Calculations on a surface Si atom (bonded to 3 N, and to Co of the adsorbate; 0.2 Å below the adsorbate-free surface's top heavy atom) beside intact adsorbed dicobalt hexacarbonyl tert-butylacetylene on clean (0001) surface of β-Si3N4 (coverage 0.67 per nm²) with r2SCAN+rVV10 (remark: the surface is metastable, as it has a lower form; partly dissociated, with a bond stretched by over 18%; at best metastable, as a reacted form is lower; a bond of the surface opens) yield a shortest bond length Si-N of 1.73 Å, a longest bond length Si-N of 1.80 Å and a bond length Si-Co (to the adsorbate) of 2.22 Å.